Calculations on an N atom (in C12H34N4Zr; bonded to 2 C and Zr; one of 2 alike) of reacted Zr(NEtMe)4 (turned into C12H34N4Zr (with H2 from the slab, on O)) on α-cristobalite SiO2(101) with 4.9 single silanols per nm² (coverage 0.61 per nm²) with HSE06 ΔSCF on r2SCAN+rVV10 geometries (remark: its lab check passed, but had no case like this; other products may be lower) yield a N 1s core-electron binding energy (CEBE) from the adsorbate-free substrate's vacuum level on a scale anchored to one measured line of 403.70 eV.